Simulation summary

With HSE, we obtain for rhombohedral SnV2I6 in R3m a theoretical band gap of 2.55 eV.
Calculations on orthorhombic gallium monoxide (GaO) in Pbca with r²SCAN yield a theoretical band gap of 2.38 eV.